Calculated properties

V_O near the a-Al2O3/1L-WSe2 interface, 4.1 Å into the amorphous Al2O3 from interface 1, at a site bonded to 4 Al by HISS (remark: one site in one model; shallow levels aren't counted; includes a wider rearrangement of the stack; a lower structure may be missing) -> energetically favoured defect charge q throughout the energy gap of single-layer WSe2 2 e